At the rev-vdW-DF2 level, AlH2(Me-amd) adsorbed on Al-terminated θ-CuAl2(001) (Me-amd: N,N'-dimethylacetamidinate) shows a nearest surface Cu distance from adsorbate Al of 2.53 Å, a shortest bond between an Al atom of the adsorbate and an Al atom of the surface of 2.78 Å, a nearest surface Al distance from adsorbate N of 1.92 Å, a nearest surface Al distance from adsorbate C of 2.18 Å, a nearest surface Al distance from adsorbate H of 1.82 Å and a maximum Al–N bond distance in the adsorbate of 2.00 Å.
At the rev-vdW-DF2 level, Al(dmap)(CH3) adsorbed on Cu(111) (dmap: 1-dimethylamino-2-propoxide) shows a nearest surface Cu distance from adsorbate Al of 2.53 Å, a nearest surface Cu distance from adsorbate O of 2.17 Å, an adsorbate Al–C bond length of 1.99 Å, a longest C-C bond length in the adsorbate of 1.53 Å, an adsorbate Al–O bond length of 1.81 Å and an adsorbate C–O bond length of 1.43 Å.